Calculated properties

Compound, Symmetry, Method, Result
Ba₅MgIn₂, "I4/mcm, #140", r²SCAN, magnitude of the In quadrupole coupling constant 188 MHz; highest-frequency In NQR line 30.4 MHz
Na₂CuZnF₆, "P2₁/c, #14", r2SCAN+U, magnitude of the Cu quadrupole coupling constant 154 MHz; highest-frequency Cu NQR line 77.5 MHz; zinc electric field gradient (Vzz) 3.59 ×10²¹ V/m²; Zn quadrupolar asymmetry parameter ηQ 0.59; magnitude of the Zn quadrupole coupling constant 10.6 MHz; highest-frequency Zn NQR line 3.00 MHz
Na2LiCuBr5, Cmc21, r2SCAN+U+rVV10, magnitude of the Cu quadrupole coupling constant 79.1 MHz; highest-frequency Cu NQR line 40.0 MHz
LiVTeO6, P-31c, r²SCAN, magnitude of the O quadrupole coupling constant 4.91 MHz; highest-frequency O NQR line 1.42 MHz